First-principles data

OH-terminated amorphous SiO2 (4.1 OH nm⁻²), reacted butanal (inserted into a surface Si-O bond), θ = 0.69 nm⁻² by r2SCAN on r2SCAN+rVV10 geometries (remark: one small patch, and a learned potential made the glass; the surface is metastable, as it has a lower form; other products may be lower) -> ΔE_vac (adsorbate-covered minus adsorbate-free surface) -0.38 eV